First-principles data

- an O vacancy near the interface of GeO2 on Ge(001), 0.6 Å into the amorphous GeO2 from interface 1, total charge 0, reaction: among the atoms of Ge-Ge + HCl, a step that breaks Ge-Ge and O-H and forms Ge-Cl, Ge-O, Ge-H and Ge-O: RPBE (remark: one path at one site in one model; may include a change elsewhere in the stack; not checked against measurements) E_IS relative to neutral site + HCl(g) 1.49 eV, energy change from the isolated neutral site and gaseous HCl to the final state 0.11 eV